At the r2SCAN on HSE06 geometries level, a Li–S defect pair (Li(Al)–S(N)) in 2H-AlN (charge +2, spin 3/2, about C3v symmetry, nucleus: S with 3 Al at 2.27 Å and 1 Li at 2.30 Å, part of the defect, 2.98 Å from the atom with the most spin) (remark: the ground state is unsure) shows an e²Qq/h of ³³S of -3.63 MHz and a Voronoi spin population of the atom of 0.182 electrons.